crystal  space group  case  experiment  functional  remark  result
hexagonal perovskite Ba₅Ta₄O₁₅  -  -  -  r2SCAN meta-GGA  -  linear strain along a (%) per 1% increase in volume 0.28; percent expansion of the c axis for 1% volume expansion 0.44
P1 S2 Sc1 Se2  P1̄  temperature: 300 K  -  r2SCAN+rVV10  -  median speed of heat-carrying phonons along the highest-κ direction 1.8 km/s; median phonon lifetime (heat-carrying modes, κ_max direction) 13 ps
Hf1 S5 Sr2 Zn1  Cmc2₁  -  -  r2SCAN meta-GGA  signs depend on the cell's orientation  piezoelectric constant e15 0.10 C/m²; piezoelectric constant e24 -0.06 C/m²; piezoelectric constant e31 0.15 C/m²; piezoelectric constant e32 0.23 C/m²; piezoelectric constant e33 0.53 C/m²
Cr1 Mn2 O6 Sb1  P2₁/c  -  -  r2SCAN+U  -  mean vibrational wavenumber of the Mn sublattice 184 cm^-1; mean vibrational wavenumber of the Cr sublattice 306 cm^-1; mean vibrational wavenumber of the Sb sublattice 244 cm^-1; mean vibrational wavenumber of the O sublattice 440 cm^-1
Cl3 La3 O7 Si2  P2₁  -  -  r2SCAN meta-GGA  signs depend on the cell's orientation  piezoelectric constant e14 0.13 C/m²; piezoelectric constant e16 -0.21 C/m²; piezoelectric constant e21 -0.39 C/m²; piezoelectric constant e22 -0.55 C/m²; piezoelectric constant e23 -0.45 C/m²; piezoelectric constant e25 0.11 C/m²
C₅H₄MgN₂O₅  P2₁  -  -  r2SCAN+rVV10 and r2SCAN  -  elastic constant C11 111 GPa; elastic constant C12 32.6 GPa; elastic constant C13 23.1 GPa; elastic constant C22 48.6 GPa; elastic constant C23 33.8 GPa; elastic constant C33 39.4 GPa
Rh2Sb  Pnma  -  -  PBEsol + SOC  -  intraband plasma frequency Ω_p 2.5 eV; root-mean-square Fermi velocity 0.24 ×10⁶ m/s; ħω_ln 13 meV; λ-weighted rms phonon frequency √⟨ω²⟩ 16 meV; product λ⟨ω²⟩ of electron-phonon coupling strength and mean-square phonon energy 84 meV²; λ-weighted median phonon energy 14 meV
O6 Rh1 Sb1 Sn1  P4₂nm  temperature: 600 K  -  r2SCAN meta-GGA  -  lattice thermal conductivity κ_L in the a direction 13 W/(m·K); b-direction phonon thermal conductivity k_ph 13 W/(m·K); κ_L along c 18 W/(m·K)
sulvanite-type Cu3TaSe4  P-43m  -  -  r2SCAN meta-GGA  -  NLO coefficient d_powder 7.35 pm/V; largest second-harmonic generation d coefficient for all-parallel polarisations 10.0 pm/V; refr. index 2.562; Miller's delta 0.043 pm/V
Rb2SiF6  Fm-3m  -  refractive index = 1.3534 (at 589 nm)  r2SCAN meta-GGA  -  optical dielectric constant 1.88; ionic permittivity 2.81; refr. index 1.37; optical anisotropy Δn 0.000; sub-bandgap reflectance 0.025; optical polarizability 8.07 Å³ per formula unit
Ag1 In1 Mg2 Se4  I4̄2m  -  -  r2SCAN meta-GGA  signs depend on the cell's orientation  d14 coefficient for second-harmonic generation -11.7 pm/V
MgS (magnesium sulfide)  R3m  temperature: 300 K  -  r2SCAN meta-GGA  -  median mean free path of heat-carrying phonons 67 nm; median v_g of heat-carrying phonons 3.3 km/s; median relaxation time of heat-carrying phonons 18 ps